DFT results

Q: What does PBEsol on HSE06 geometries give for Ga on Al's site next to a vacancy of Al in wurtzite AlN in P63mc (charge 0, spin 3/2, about Cs symmetry, nucleus: Al with 4 N at 1.86 to 1.89 Å, 1.86 Å from the atom with the most spin, mean of 2 alike, the lower in isotropic coupling's size of 2 such)?
A: The ²⁷Al C_Q is -2.99 MHz and the net spin within the atom's Voronoi cell is 0.002 electrons.

Q: What does r2SCAN on HSE06 geometries give for the Mo interstitial (Mo_i) in α-Al2O3 (charge +1, spin 1/2, about Ci symmetry, nucleus: Al with 6 O at 1.83 to 2.00 Å, 2.85 Å from the atom with the most spin, mean of 2 alike) (remark: the sign means little, as η is near 1)?
A: The ²⁷Al C_Q is -2.25 MHz.